Simulation summary

- CdZn2STe2 [C222]: HISS cell volume per atom 24.5 Å3/atom